ωB97M-V/SMD//B3LYP-D4 with no outer waters predicts that [Mn(NH₃)₂(H₂O)₄]³⁺ dissolved in water (octahedral, S = 2) has a Wiberg index of the manganese–ammine bond of 0.45, a minimum Mn–water Wiberg bond order of 0.17 and a largest Mn–water Wiberg bond order of 0.30.